formula, space group, system, theory, result, experiment
SiAsS, P-1, -, phonons at Γ and the response to a field (r2SCAN+rVV10), static dielectric constant used in AMSET 8.2; effective POP energy 54 meV, -
rhombohedral Ni3C, -, -, DFT (r2SCAN), V/N 9.6 Å³/atom, -
ZrNbSi, Pnma, -, DFT (r2SCAN), "λep⟨(ħω)²⟩ in r²SCAN, including any correction for spin–orbit coupling 222 meV²; ω_log (r2SCAN, with any SOC correction) 22.6 meV", -
monoclinic ZnAgSr3, P21/m, -, linear response in r2SCAN, EPC constant λ 0.31, -
tetragonal Ga3CuP2Se2, P-4m2, "temperature: 600, carriers: holes, doping: 19", DFT (r2SCAN), longitudinal elastic stiffness given to AMSET 137 GPa, -
rhombohedral ZnMg4Se5, R3m, -, "AMSET without the carriers' screening of phonons (r2SCAN's bands fitted to HSE06's, with spin-orbit coupling)", "μn at 900 K from AMSET 34 cm2/V·s; (S²σ)_max (n-type, T = 900 K, AMSET) 2.9 μW/(cm K²); Seebeck coefficient calculated with AMSET at 900 K and an electron concentration of 10¹⁹ cm⁻³ -234 uV/K; zT_max (n-type, 900 K, assumed κ_lat) 0.22; electron mobility μe at 900 K along the second-highest-mobility axis (AMSET) 41 cm2/V·s; Fröhlich scattering rate for electrons in the pristine material at 900 K 210.6 per ps", -
LiNbO3-type TiMgO3, R3c, -, hybrid DFT (HSE06), calculated energy gap 5.18 eV, "TiMgO3 (geikielite, R-3): band gap = 3.7 eV"
monoclinic Ta4Cu2O11, C2/c, -, DFT (r2SCAN), maximum directional lattice thermal conductivity at 300 K from the Boltzmann transport equation with r2SCAN 2.13 W/m-K, -
rhombohedral ScY3S6, R-3, -, r2SCAN+rVV10, modulus of rigidity (G) 27 GPa; Young's modulus of elasticity 71 GPa, -
monoclinic TaNaS5, P21/c, -, r2SCANh, calculated energy gap 2.24 eV, -
LiSrTa2O6F, Imma, -, hybrid DFT (HSE06), calculated energy gap 5.29 eV, -
orthorhombic In2Ba2O5, -, "gap: G0W0, wavelength: 589, thickness: 500", "r2SCAN with independent particles and G0W0's gap, at 589 nm", sub-direct-gap refractive index n(589 nm) 2.01; double refraction at 589 nm (if that is longer than the direct-gap wavelength) 0.086, -
chalcopyrite ZnSiAs2, I-42d, -, "a model fitted to full electron-phonon transport (PBEsol, on bands fitted to HSE06's, with spin-orbit coupling)", "peak directionally averaged thermoelectric power factor for electrons, predicted by a model fit to full matrix elements 31 μW/(cm K²)", -
half-Heusler RhScTe, -, -, hybrid DFT (HSE06), calculated min. direct gap 0.99 eV, -
V5P2N, Pbam, -, isotropic Eliashberg theory in r2SCAN, Tc (isotropic Migdal–Eliashberg) 1.5 K, -
CrPd2Cu, P4/mmm, -, DFT (r2SCAN), bulk elastic modulus 159 GPa, -